Computed values

Q: What does LDA give for ordered Zr₀.₅Ti₀.₅Sn (No. 31)?
A: The mean atomic volume is 20.6 Å^3/atom.

Q: What does r2SCAN give for ordered Hf₀.₅Ti₀.₅NbO₄ (No. 35)?
A: The total magnetic moment per atom is 0.17 μ_B/atom.

Task: estimate the PBE result for MgIr₂Sn (No. 225) (in the unit cell of MgNi₂Sn).
Answer: theoretical VBM–CBM gap 0.00 eV

Q: What does PBEsol give for CuZnO₂ (No. 166) (P = 12 GPa) (remark: doubtful)?
A: The DOS near EF (about ±0.2 eV) is 0.556 states/eV per atom and the largest atomic spin magnetic moment is 0.575 μB.

Q: What does PET-OMat-S (machine-learned potential) give for Si3C2Ge (P3m1)?
A: The elastic tensor component C44 is 43.51 GPa.

Q: What does PET-OMat-S (machine-learned potential) give for CeY (No. 166)?
A: The ΔHf is 0.09 eV per atom.

Q: What does rev-vdW-DF2 give for 1T-titanium(IV) selenide (biaxially strained by +1.6% in the (0001) plane) (remark: without LO-TO splitting)?
A: The highest-frequency Γ mode without LO–TO splitting is 287 cm⁻¹.

Q: What does LDA give for Nb₂Ti₃N₅ (No. 139)?
A: The DOS near EF (about ±0.2 eV) is 0.427 states/eV per atom.

Q: What does PBE give for Sr₂ZrCP₄ (No. 12)?
A: The mean atomic volume is 22.2 Å^3/atom.

Q: What does PBEsol give for ScVSiGe (Pmc21) (-1.6% biaxial strain in the (100) plane)?
A: The mean atomic volume is 15.3 Å^3/atom.

Q: What does PBE give for TiSiC2 (P3m1) (P3m1 order with 38% unlike pairs) (remark: doubtful: it includes the strain energy of another functional's geometry)?
A: The ΔHf is -0.14 eV per atom.

Task: estimate the PBEsol result for BaSr₂Ti₃O₉ (No. 123) (under uniaxial strain of +3% in the [110] direction, other dimensions fixed).
Answer: hole effective mass mh* harmonically averaged over directions 1.185 m_e, strain energy 10.37 meV per atom and stress along the uniaxial loading direction (positive for tension) 9.324 GPa

Q: What does LDA give for ordered Sn₀.₅Ge₀.₅O (No. 36)?
A: The electron effective mass is 0.33 m_e.

Task: estimate the PBE result for delta-H₃AlO₃ (biaxially strained by +1% in the (001) plane).
Answer: strain energy 0.686 meV per atom and ⟨σ∥⟩ (tension positive) 2.247 GPa

Task: estimate the PBE result for Pt4GeSi (P-6m2) (at 6 GPa).
Answer: length of lattice vector a 4.152 Å, lattice parameter c 6.056 Å, density 16.18 g/cm3, mean distance to the closest neighbouring atom 2.537 Å and mean distance between the Pt site and its first-shell neighbors 2.781 Å

Q: What does SevenNet-0 (machine-learned potential) give for Bi2TiAlO6 (Amm2)?
A: The mean atomic volume is 12.4 Å^3/atom.

Q: What does PET-OMAD-S (machine-learned potential) give for Ta₂MoHg (No. 225)?
A: The mean atomic volume is 17.4 Å^3/atom.

Q: What does r2SCAN give for AgCd₂FeTe₄ (No. 8) (biaxially strained by +3% in the (001) plane)?
A: The DOS near EF (about ±0.2 eV) is 0.357 states/eV per atom, the spin polarization near the Fermi level is -7.59 % and the largest atomic spin magnetic moment is 3.558 μB.

Task: estimate the PBE result for K₂SnCl₆ (potassium chlorostannate) (No. 225) (P = 1 GPa).
Answer: theoretical VBM–CBM gap 2.18 eV

Experiment gives Mn3SnN (perovskite, Pm-3m) at ambient pressure a saturation moment per atom of 0.396 μB (ferromagnetic, per Mn atom).
Task: estimate the LDA result for Mn3SnN (R-3m) (at 4 GPa).
Answer: total magnetic moment per atom 0.00 μ_B/atom

Q: What does LDA give for ScYAl₂O₆ (No. 164) (P = 2.5 GPa)?
A: The hole effective mass mh* harmonically averaged over directions is 1.099 m_e.

Task: estimate the r2SCAN+D3(BJ) result for CuCdInO3 (P3m1) (at 20 GPa).
Answer: DOS near EF (about ±0.2 eV) 0.289 states/eV per atom

Task: estimate the PBE result for ordered ZnS₀.₈Se₀.₂ (No. 160).
Answer: length of lattice vector a 3.890 Å, lattice parameter c 47.74 Å, density 4.254 g/cm3, mean distance to the closest neighbouring atom 2.367 Å, minimum first-shell distance around Zn 2.349 Å and distance from zinc to the furthest atom in its first coordination sphere 2.483 Å

Task: estimate the LDA result for a free-standing 2D crystal of SnHgTeSe (uniaxial strain of +0.75% in the sheet plane, transverse to the shortest primitive vector) (remark: doubtful: the k-mesh, or the interpolation on it, may be too coarse).
Answer: DOS near EF (about ±0.2 eV) 0.376 states/eV per atom